{"compound": "Ge1 Pd1 Te1", "space_group": "Pmn21", "method": "HSE06", "volume [Å³/atom]": 21.5}
{"compound": "Sc3In2GaN6", "space_group": "P3m1", "method": "LDA", "remark": "doubtful: it includes the strain energy of another functional's geometry", "formation energy [eV/atom]": -1.13}